Simulation summary

According to rev-vdW-DF2, the band of the O-H stretch of OH bonded to Si (2 modes per cell) at the reacting site before the step O-H* + SiMe3(OMe) → O-SiMe2(OMe)* + CH4 on a-SiO2 surface at a coverage of 4.1 OH/nm² (cell area 1.5 nm²) (remark: one small patch, and a learned potential made the glass) has a mean length of the stretching bonds of 0.970 Å.